Simulation summary

According to RPBE//rev-vdW-DF2, the reaction SiCl2SiCl3* → SiCl3* + SiCl2* on Si-terminated Mo3Si(110) (remark: not checked against measurements) has a reaction energy (each species adsorbed separately) of -0.62 eV.